Computed values

Within r²SCAN molecular dynamics, a lattice N atom given an initial recoil energy in Si2N2O (sinoite structure, axes c < b < a, PKA bonded to 3 Si, 200-atom supercell, 0 K, recoil about 3° off the line of one of its bonds, towards that neighbour, 3° from the nearest bond direction, 167° from the c axis, impact parameter 0.1 Å to the Si atom 1.7 Å ahead, single trajectory at 74 eV PKA energy) is found to have a PKA displacement at t = 2.48 fs of 0.74 Å, a PKA displacement at t = 3.66 fs of 0.93 Å, a PKA displacement at t = 5.24 fs of 0.89 Å, a PKA displacement at t = 8.16 fs of 0.57 Å, a PKA displacement at t = 11.78 fs of 0.34 Å and a PKA displacement at t = 17.74 fs of 0.72 Å.
A lattice W atom given an initial recoil energy in WS2 (2H phase, S coordination 6, 150 atoms, 0 K, r2SCAN+rVV10 a and c, Miller-Bravais recoil direction [-1 0.5 0.5 0.29], 24° from the nearest bond, impact parameter 1.0 Å relative to the S atom 2.2 Å ahead, one trajectory, recoil energy 20.6 eV) was studied in r²SCAN molecular dynamics, where its PKA displacement at t = 10.19 fs equals 0.46 Å, its PKA displacement at t = 12.81 fs equals 0.57 Å, its PKA displacement at t = 18.51 fs equals 0.79 Å, its PKA displacement at t = 28.21 fs equals 1.10 Å, its PKA displacement at t = 41.76 fs equals 1.46 Å and its PKA displacement at t = 64.7 fs equals 1.99 Å.
Within r²SCAN molecular dynamics, a lattice Sb atom given an initial recoil energy in GaSb (F-43m) (primary knock-on atom with 4 bonds to Ga, given 11.9 eV of kinetic energy along [0.32 -0.48 1], 26° from head-on with a bonded neighbor, aimed 1.2 Å wide of the Ga atom 2.4 Å ahead, one 144-atom simulation at 0 K) is found to have a PKA displacement at t = 7.81 fs of 0.34 Å, a PKA displacement at t = 10.47 fs of 0.45 Å, a PKA displacement at t = 16.02 fs of 0.67 Å, a PKA displacement at t = 25.61 fs of 0.99 Å, a PKA displacement at t = 33.56 fs of 1.19 Å and a PKA displacement at t = 52.68 fs of 1.55 Å.
A recoiling F atom in AlF3 (α-AlF3 structure, bonded to 2 Al, 176-atom cell at 0 K, kicked along [0.76 0.24 -1 0.91], 28° from pointing at a bonded neighbour, on a line that passes 0.7 Å from the F atom 5.0 Å ahead, one trajectory after a recoil of 46.9 eV) was studied in r²SCAN molecular dynamics, where its PKA displacement at t = 3.1 fs equals 0.66 Å, its PKA displacement at t = 4.15 fs equals 0.86 Å, its PKA displacement at t = 6.46 fs equals 1.22 Å, its PKA displacement at t = 9.32 fs equals 1.52 Å, its PKA displacement at t = 13.88 fs equals 1.76 Å and its PKA displacement at t = 20.44 fs equals 1.96 Å.
A lattice Sb atom given an initial recoil energy in AlSb (F-43m) (primary knock-on atom with 4 bonds to Al, initial kinetic energy 24.8 eV, directed along [-0.08 -1 -0.75], 33° from head-on with a bonded neighbor, aimed 0.7 Å wide of the Sb atom 4.3 Å ahead, one 144-atom simulation at 0 K) was studied in r²SCAN molecular dynamics, where its PKA displacement at t = 863.75 fs equals 2.48 Å, its PKA displacement at t = 1291.5 fs equals 2.58 Å and its PKA displacement at t = 1936.32 fs equals 4.70 Å.
A lattice Te atom given an initial recoil energy in Sb2Te3 (tetradymite-type (R-3m), 3-fold Sb coordination of the PKA, 140 atoms, 0 K, r2SCAN+rVV10 lattice constants, PKA direction [0.93 -1 0.07 0.06] in four-index hexagonal notation, 19° from the nearest PKA→neighbour bond vector, passing 1.0 Å from the Sb atom 2.8 Å along its path, one run with E_PKA = 18.8 eV) was studied in r²SCAN molecular dynamics, where its PKA displacement at t = 886.4 fs equals 4.44 Å.
Within r²SCAN molecular dynamics, a recoiling P atom in InP (F-43m) (bonded to 4 In, 144-atom cell at 0 K, kicked about 3° off [-1-1-1], 3° from pointing at a bonded neighbour, on a line that passes 0.1 Å from the In atom 2.5 Å ahead, one trajectory after a recoil of 17.2 eV) (remark: may be off, as a trajectory didn't conserve energy well) is found to have a PKA displacement at t = 4.39 fs of 0.45 Å, a PKA displacement at t = 5.53 fs of 0.56 Å, a PKA displacement at t = 7.99 fs of 0.78 Å, a PKA displacement at t = 12.92 fs of 1.03 Å, a PKA displacement at t = 18.62 fs of 0.90 Å and a PKA displacement at t = 26.02 fs of 0.47 Å.
Within r²SCAN molecular dynamics, a lattice Si atom given an initial recoil energy in SiC (P63mc) (4H, PKA on one of the inequivalent sites of the polytype, 4 C bonded neighbours, cell of 192 atoms at 0 K, kick ≈3° off [11-20], 37° off a bond direction, line misses the Si atom 3.1 Å ahead by 0.2 Å, one run at a recoil energy of 56.3 eV) is found to have a PKA displacement at t = 3.44 fs of 0.66 Å, a PKA displacement at t = 5.2 fs of 0.98 Å, a PKA displacement at t = 7.71 fs of 1.39 Å, a PKA displacement at t = 11.21 fs of 1.86 Å, a PKA displacement at t = 16.75 fs of 2.24 Å and a PKA displacement at t = 24.91 fs of 2.57 Å.